Q: What does PBEsol give for Hf0.5Zr0.5O2 in the tetragonal P42/nmc structure with Ca replacing 3.12% of the cations, charge-balanced by vacancies on 1.56% of the O sites (lattice-matched to the polar phase's (111) plane under -1% biaxial strain, own minimum-energy orientation, cation disorder from a single Zr16Hf15CaO63 SQS) (remark: not checked against measurements; the tetragonal cell is distorted, and is tetragonal only on average)?
A: The tr(ε∞)/3 is 5.29.

Task: estimate the scalar-relativistic MP2 result for the isolated neutral Kr–Os diatomic system (lowest-energy state found, classical scattering from the repulsive branch, as a function of c.m. collision energy) (remark: not checked against measurements; less sure, as one determinant describes the pair poorly).
Answer: momentum-transfer cross section at 100 eV 4.96 Å², momentum-transfer cross section at 300 eV 3.23 Å², momentum-transfer cross section at 1000 eV 1.83 Å² and momentum-transfer cross section at 3000 eV 1.01 Å²

Task: estimate the PBEsol result for the band of the antisymmetric C-H stretch of CH2 bonded to two C (mixed with the antisymmetric C-H stretch of CH2 bonded to C and Si; one mode per cell) at the reacting site after the step O-H* + Si(nPr)Cl3 → O-Si(nPr)Cl2* + HCl on amorphous SiO2 with 4.1 OH per nm² (1.5 nm² cell) (remark: such values missed their lab check in r2SCAN+rVV10; one small patch, and a learned potential made the glass; the product may have lower forms).
Answer: ω_harm 2973 1/cm

Q: What does ωB97M-V/SMD//B3LYP-D4 with no outer waters give for [Ba(HPO4)(H2O)8] in water (capped square antiprismatic, singlet, ligand bound by 1 phosphoryl O, protonated at phosphoryl O; ligand, in any protonation state: phosphate)?
A: The q_IAO(Ba) is 1.82 e, the net charge on the HPO4 ligand from IAO population analysis is -1.68 e, the average H2O ligand charge (IAO) is -0.02 e and the intrinsic atomic orbital (IAO) charge of the most positive hydrogen is 0.423 e.

Task: estimate the r2SCAN molecular dynamics result for a recoiling O atom in MgO (Fm-3m) (coordination 6 Mg, 184-atom box, 0 K, recoil angle ≈3° to [110] and 44° to a PKA-to-neighbor bond vector, impact parameter b = 0.2 Å for O 3.0 Å ahead) (remark: this method missed its lab check in oxides; from the kinematics of one head-on collision with a free atom).
Answer: threshold H ion energy for any lasting displacement damage 88.3 eV, threshold He ion energy for any lasting displacement damage 30.8 eV, threshold B ion energy for any lasting displacement damage 20.5 eV, threshold F ion energy for any lasting displacement damage 19.8 eV, threshold Ar ion energy for any lasting displacement damage 24.1 eV and threshold As ion energy for any lasting displacement damage 34.0 eV

Task: estimate the B3LYP-D4/C-PCM result for the first transition state in the aqueous cleavage of the Si-Si bond of SiH2(OH)-Si(SiH3)2GeH3 (a cluster model of SiGe) by HF (3 further explicit waters, etchant at 1 mol/L, associative path; at this point: Si-F forms and 2 H transfers).
Answer: silicon–silicon separation along the bond to the leaving group 2.369 Å, imaginary-mode frequency νi (magnitude) 532 1/cm, d(Si–F) of the forming bond 1.949 Å and angle between the forming bond and the leaving-group bond 86 deg

Q: What does r2SCAN give for an O atom (of a hydroxyl; neighbours Zn at 1.99 Å (which has 5 O), In at 2.21 Å (6 O), In at 2.45 Å (6 O); H at 0.967 Å; 0.97 Å from the defect) at interstitial H (charge +1; as a hydroxyl; nearest metals Zn at 2.5 Å, Ga at 2.5 Å, In at 2.6 Å, In at 2.8 Å and In at 2.9 Å) in amorphous indium gallium zinc oxide with an atomic ratio of In:Ga:Zn = 3:1:2 (remark: not checked against measurements; a learned potential made the glass; without the cell's charged background, about 0.2 eV higher per unit of positive charge; with the core hole its sign may differ)?
A: The initial-state O 1s core-level binding energy shift relative to the O average in the defect-free film is 0.80 eV and the initial-state ΔBE(O 1s) vs. the same atom without the defect is 1.54 eV.

Task: estimate the scalar-relativistic MP2 result for the isolated neutral Sc–Pt diatomic system (lowest-energy state found, zero impact parameter, as a function of c.m. collision energy) (remark: not checked against measurements; lacks spin-orbit coupling, which matters here; far from CCSD(T), as second order isn't enough).
Answer: minimum interatomic separation R_min in a collision at 1 eV 1.607 Å, minimum interatomic separation R_min in a collision at 3 eV 1.562 Å and minimum interatomic separation R_min in a collision at 10 eV 1.458 Å

Task: estimate the HSE06 result for As on O's site in beta-Ga2O3 (C2/m) (charge 0, spin 1/2, on the O site with 3 Ga at a mean 1.91 Å, about Cs symmetry, nucleus: Ga with 3 O at 1.83 to 1.84 Å and 1 As at 2.26 Å, 2.26 Å from the atom with the most spin) (remark: this charge is never the stable one).
Answer: nuclear quadrupole coupling constant (NQCC) of gallium-69 -6.34 MHz, asymmetry parameter of the electric-field-gradient (EFG) tensor 0.18, Voronoi spin population of the atom 0.010 electrons, s contribution to the site's PAW-sphere spin magnetisation -0.003 electrons, p-orbital spin population in the atom's PAW sphere -0.001 electrons and d-projected spin magnetization within the atom's PAW sphere 0.004 electrons

Q: What does rev-vdW-DF2 give for the breakdown of surface-bound Al(N(CH3)2)Cl2 into AlCl2 and N(CH3)2 adsorbates on the aluminum-terminated (110) face of γ-phase TiAl (remark: this method puts whole depositions too far uphill)?
A: The ΔrE for separately adsorbed species is 0.39 eV.

Task: estimate the HSE06 on r2SCAN geometries result for an In atom (bonded to 6 O at 2.07 to 2.52 Å) in amorphous ternary oxide containing indium and zinc in a mole ratio of 2 to 1 (undefected host, quenched structure no. 2) (remark: such values missed their lab check, which had only other elements; a learned potential made the glass).
Answer: ¹¹⁵In NMR quadrupolar coupling parameter C_Q -292 MHz

Task: estimate the rev-vdW-DF2 result for acetone adsorbed on Co(0001), with a full layer of H in fcc hollows (1.19 intact molecules per nm²) (remark: not checked against measurements; at best metastable, as a reacted form is lower in r2SCAN+rVV10).
Answer: Ead (negative values indicate attraction to the surface) -0.34 eV

Q: What does harmonic transition-state theory on r2SCAN+rVV10//rev-vdW-DF2 give for H transfer from adsorbed HN(CH3)2 to the Si/Ti-terminated C54-TiSi2(131) surface (unit cell with a < b < c) to give N(CH3)2* and H* (remark: the same calculation in rev-vdW-DF2 missed its lab check on barriers)?
A: The log10 k_fwd (s⁻¹) at 200 °C is 4.4, the log10 k_fwd (s⁻¹) at 300 °C is 5.9, the log10 k_fwd (s⁻¹) at 400 °C is 7.0, the log10 of the backward rate constant in site⁻¹ s⁻¹ at 300 °C and unit coverages is 6.9 and the base-10 logarithm of the reactive sticking coefficient at 300 °C is 0.0.

Task: estimate the r2SCAN+rVV10//rev-vdW-DF2 result for dissociation of adsorbed CH3C(CH2)NC(CH3)NCCH2 into adsorbed CH2C(CH2)NC(CH3)NCCH2 and an adsorbed H atom on Ni-terminated δ-Ni2Si(100) (axes b < a < c) (remark: not checked against measurements).
Answer: ΔrE for separately adsorbed species 0.26 eV

Task: estimate the optB88-vdW//rev-vdW-DF2 result for the reaction 31 NiCp2(g) + 6 Si2Cl6(g) + 49 H2(g) → Ni31Si12(s) + 62 CpH(g) + 36 HCl(g) (remark: this method missed its lab check, putting depositions too far uphill).
Answer: ΔEel for the reaction -19.40 eV, thermodynamic driving force as ΔG of reaction at 200 °C, each gas at 1 bar -27.92 eV, thermodynamic driving force as ΔG of reaction at 300 °C, each gas at 1 bar -30.55 eV and thermodynamic driving force as ΔG of reaction at 400 °C, each gas at 1 bar -32.90 eV

Task: estimate the rev-vdW-DF2 on r2SCAN+rVV10 geometries result for the reaction Si-CH3 + HCl → Si-Cl + CH4 of one molecule with one Si-CH3 bond in hydrogenated amorphous silicon carbide (SiC:H) with 42% H (modelled as Si40C44H60) (at one 1.89 Å bond picked for a low product, with the attacked Si bonded to 4 C, and the leaving C to 3 H and 1 Si at angles of 104°, 109° and 122° to the bond) (remark: not checked against measurements; the glass is a bond-switching model).
Answer: ΔE(free molecule + empty glass → pre-reaction complex) -0.31 eV

Task: estimate the PBE0-D3(BJ)//ωB97X-D3(BJ) result for the gas-phase dissociative ionization e⁻ + VMe2 → VMe⁺ + CH3 + 2 e⁻ (remark: not checked against measurements; a structure keeps a stray imaginary mode).
Answer: thermodynamic energy threshold E_thr at 0 K 9.18 eV

Q: What does PBEsol give for nonstoichiometric perovskite CaTiO3 missing 1 Ti and 2 O per 8-formula-unit supercell (stress-free P1 cell, most stable ordering found, pseudocubic frame with a ≤ b ≤ c, single-domain state at 0 K, strain held fixed) (remark: the same calculation in r2SCAN+rVV10 missed its lab check; the cell is polar, so this may be a frozen ferroelectric's response; r2SCAN+rVV10 overestimates undoped CaTiO3's permittivity)?
A: The avg. static dielectric constant κ is 81.0, the static κ along the a axis is 72.7, the static permittivity εb is 84.0 and the zero-frequency relative permittivity for E ∥ c is 86.3.

Q: What does HSE06 on r2SCAN geometries give for an O atom (bonded to 1 In, 1 Ga and 1 Zn; 3.38 Å from the defect) at an O vacancy (charge 0; the missing O was bonded to 1 In and 3 Zn; nearest metals In at 1.2 Å, Zn at 2.0 Å, Zn at 2.4 Å, Zn at 2.8 Å and Zn at 3.3 Å) in amorphous indium gallium zinc oxide with an atomic ratio of In:Ga:Zn = 3:1:1 (remark: such values missed their lab check; a learned potential made the glass)?
A: The NQCC C_Q for ¹⁷O is 4.62 MHz.

Task: estimate the ωB97M-V//ωB97X-D3(BJ) result for the unimolecular decomposition of the free SiH2Br cation to H + SiHBr⁺ (remark: not checked against measurements).
Answer: dissociation energy at 0 K 3.70 eV

Task: estimate the LAK result for 9R Li (R-3m) (r2SCAN structure).
Answer: ⟨vF⟩ 9.46 ×10⁵ m/s

Q: What does rev-vdW-DF2 give for NbI5* + SiI3* → NbI4* + SiI4* on NbSi2(10-12) (Si termination) (remark: this method puts whole depositions too far uphill; the surface itself rearranges)?
A: The ΔrE for separately adsorbed species is 0.24 eV.

Task: estimate the r2SCAN+rVV10 result for a C atom (bonded to H, 2 C and Mg; C-C 1.42 Å, C-Mg 2.31 Å; one of 4 alike) of gaseous bis(ethylcyclopentadienyl)magnesium (Mg(EtCp)2) (molecule in vacuo).
Answer: d(C–H) 1.08 Å

Q: What does ωB97M-V//PBE0-D3(BJ) give for gaseous RuBr4?
A: The multiplicity (2S + 1) of the ground state is 1.

Task: estimate the r2SCAN+rVV10 result for a free-standing (101) slab of polar orthorhombic (Pca21) Hf0.5Zr0.5O2 with 8 cation layers (unpassivated surfaces, +3% equibiaxial strain, polar direction c, Hf and Zr ordered in alternate layers) (remark: not checked against measurements).
Answer: parent-crystal energy at the film's strain, referenced to the bulk monoclinic P21/c phase at zero strain 102.6 meV per cation

Q: What does LAK on r2SCAN geometries give for an O atom (bonded to 1 Ga and 2 Zn; 3.93 Å from the defect) at interstitial H (charge +1; as a hydroxyl; nearest metals Zn at 2.4 Å, Zn at 2.4 Å, Zn at 2.6 Å, Zn at 2.8 Å and Zn at 2.8 Å) in amorphous Ga-Zn oxide (Ga:Zn = 1:5) (remark: such values missed their lab check; a learned potential made the glass; includes a lasting rearrangement of the glass)?
A: The NQCC C_Q for ¹⁷O is 5.00 MHz.

Task: estimate the transition-state theory on r2SCAN+rVV10 (no better than guessing on published processes) result for the initial uptake of (2,4-dimethylpentadienyl)(ethylcyclopentadienyl)ruthenium after the inhibitor ethanol (100 Pa; a full layer wherever it stays) on adsorbate-free TiN(100) paired with non-crystalline SiO2 bearing 4.1 OH per square nanometre (p_precursor = 10 Pa) (remark: this method missed its lab check on sticking probabilities; first steps on ideal surfaces, not a film's selectivity; one patch of a glass that a learned potential made; the limits are for a further step that takes 1 s or no time; the slab has a lower form; this approach missed its lab check on selectivity; uptake on SiO2 is rough; uptake on TiN(100) is rough).
Answer: lower limit of log10 of the uptake rate on TiN(100) over that on SiO2 at 150 °C -73.7 and upper limit of lg(R_TiN(100)/R_SiO2) at T = 150 °C -66.0

Q: What does rev-vdW-DF2 give for Y on Mo's site beside a vacancy of S in free-standing monolayer 2H-MoS2 (remark: not checked against measurements)?
A: The formation energy when neutral (from hcp Y, bcc Mo and α-S) is 3.27 eV.

Q: What does ωB97M-V//ωB97X-D3(BJ) give for the gas-phase dissociative ionization e⁻ + NbCl4(NHMe) → NbCl4⁺ + NHMe + 2 e⁻ (remark: not checked against measurements)?
A: The thermodynamic energy threshold E_thr at 0 K is 10.43 eV.

Q: What does B3LYP-D4/C-PCM give for the second intermediate in the aqueous cleavage of the Si-O bond of Si(OH)2-O in the ring Si(OH)2O(SiH2O)3 (a cluster model of SiO2) by H3PO4 (3 further explicit waters, etchant at 1 mol/L, associative path; at this point: adduct)?
A: The Si–O(leaving group) distance is 2.022 Å.

Task: estimate the transition-state theory on optB88-vdW//r2SCAN+rVV10 result for tricarbonyl(cycloheptatriene)molybdenum adsorbed on a full inhibitor layer of butanethiol (bound by BuSH → C4H9S* + ½ H2; 5.9 per nm²) on bare Mo(110) slab (supercell area 1.54 nm², p_gas = 10 Pa) (remark: not checked against measurements; with estimated vibrations).
Answer: log10 of the equilibrium fractional coverage of the molecular (non-dissociated) precursor state at 250 °C, ignoring its reactions -9.0

Q: What does HSE06 give for ruthenium on the zirconium site in baddeleyite (ZrO2) (spin magnetic moments of 2 and 1 μB in charge states 0 and -1, respectively) (remark: the host also self-traps holes; such barriers missed their lab check, and real ones can be far lower)?
A: The Marcus barrier height for hole trapping at the defect with charge -1 is 1.08 eV.